PBEsol run on rhombohedral chromium telluride (Cr3Te4) [No. 148], on the lattice of Cr3Se4 (remark: doubtful: the average over energy may be far from the value at the Fermi level itself, and can even change the other way) finished: density of states within about 0.4 eV of the Fermi energy = 0.601 states/eV per atom
AM05 run on tetragonal I1 La1 Nb2 Ni1 O7 [No. 123] finished: density of states within about 0.4 eV of the Fermi energy = 0.140 states/eV per atom